First-principles data

Calculations on ordered Hg<sub>0.375</sub>Zn<sub>0.625</sub>S<sub>0.75</sub>Se<sub>0.25</sub> (P3m1, No. 156) (-1.6% equibiaxial strain in (0001)) with Stillinger-Weber (force field) yield an energy relative to the unstrained cell of 4.038 meV/atom and a mean in-plane stress, positive in tension of -1.750 GPa. Calculations on Al<sub>2</sub>Cu<sub>6</sub>CoRu<sub>3</sub> (Cm, No. 8) ([010] axis strained by +4.5%, remaining dimensions unchanged) with GGA-PBEsol (remark: doubtful) yield an energy relative to the unstrained cell of 21.67 meV/atom. With PET-OMAD-S (machine-learned potential), we obtain for NiCuAl2 (P4/mmm) (-1% biaxial strain in the (001) plane) an energy relative to the unstrained cell of 0.595 meV/atom and a mean in-plane stress, positive in tension of -0.746 GPa. With r²SCAN+rVV10, we obtain for PbSnSe2 (Amm2) (+2% uniaxial strain along [010]) an energy relative to the unstrained cell of 1.983 meV/atom and a uniaxial stress, positive in tension of 1.183 GPa.